Simulation summary

Q: What does HISS give for a Si dangling bond (backed by three Si, a centre of the Pb family) with P in place of the Si near the interface of SiO₂/Si₀.₇₅Ge₀.₂₅(110) strained to Si (at a depth of 1.0 Å in the Si₀.₇₅Ge₀.₂₅ from interface 1) (remark: one site in one model; shallow levels aren't counted)?
A: The charge state stable throughout the band gap of Si₀.₇₅Ge₀.₂₅ is 0.00 e.